Simulation summary

Compound & System & Functional & Remark & Ionization potential [eV] \\
\hline
Hf2TiSnS8 & sheet, +1.5% uniaxial strain in its plane, at right angles to a shortest lattice vector & SCAN & - & 6.66 \\
ordered MoS₀.₅Se₁.₅ & two-dimensional crystal & HSE06@PBE & doubtful & 5.37 \\
ordered In₀.₅Ga₀.₅Se₀.₅Te₀.₅ & two-dimensional crystal, under an in-plane biaxial strain of +2.4% & DFT (PBEsol) & doubtful & 5.20 \\
ScBCO & two-dimensional crystal & DFT (PBEsol) & doubtful & 4.64 \\
Ba₃SnO₄ & two-dimensional crystal, +1% uniaxial strain along the shortest lattice vector & PW91 & doubtful & 3.41 \\
PbSe & sheet & DFT (PBEsol) & - & 4.39 \\
NbWReS₆ & two-dimensional crystal, uniaxial strain of +1% in the sheet plane, transverse to the shortest primitive vector & DFT (PBE) & - & 5.72 \\
As₂Se₃ & two-dimensional crystal & MS2 & - & 5.55 \\
ordered SnS₀.₅Se₁.₅ & two-dimensional crystal & DFT (PBEsol) & - & 6.13 \\
Sn₃SO₆ & two-dimensional crystal, keeping the Pb₃SO₆ lattice & DFT (LDA) & - & 5.91 \\
InTe & sheet, +0.5% biaxial strain in its plane & DFT (LDA) & - & 5.59 \\
ordered GeS₀.₅Se₀.₅ & two-dimensional crystal & DFT (r2SCAN) & - & 4.30 \\